- bare MgO(100), ordered monolayer of the alcohol C12H26O (R-OH → RO* + H*, R = dodecyl, H* on a surface anion): optB88-vdW on rev-vdW-DF2 geometries (remark: not checked against measurements; a small difference, which magnifies errors; at one density or more, protons moved, so the layer isn't quite the equation's product) differential reaction energy per molecule from 3.25 to 3.79 molecules/nm² (negative = favorable) -2.1 eV, differential reaction energy per molecule from 3.79 to 4.55 molecules/nm² (negative = favorable) -2.8 eV
- unmodified tantalum (110), ordered monolayer of the thiol C11H25NS (R-SH → RS* + ½ H2, R = 11-aminoundecyl): rev-vdW-DF2 (remark: not checked against measurements; a small difference, which magnifies errors) differential reaction energy per molecule from 3.72 to 4.35 molecules/nm² (negative = favorable) -3.3 eV, differential reaction energy per molecule from 4.35 to 5.21 molecules/nm² (negative = favorable) -3.0 eV
- clean rutile TiO2 (110) surface, ordered monolayer of the thiol C11H24OS (R-SH → RS* + H*, R = 11-hydroxyundecyl, H* on a surface anion): BEEF-vdW on rev-vdW-DF2 geometries (remark: not checked against measurements; sensitive to the slab's thickness; a small difference, which magnifies errors; at one density or more, protons moved, so the layer isn't quite the equation's product) differential reaction energy per molecule from 2.61 to 3.49 molecules/nm² (negative = favorable) -0.7 eV
- unmodified titanium (0001), ordered monolayer of the thiol C4H10S (R-SH → RS* + ½ H2, R = butyl): rev-vdW-DF2 (remark: not checked against measurements; r2SCAN+rVV10's magnetism here may be an artefact; a small difference, which magnifies errors; at one density or more, without spin, though the layer may be magnetic) differential reaction energy per molecule from 3.85 to 4.49 molecules/nm² (negative = favorable) -1.9 eV, differential reaction energy per molecule from 4.49 to 5.39 molecules/nm² (negative = favorable) -3.5 eV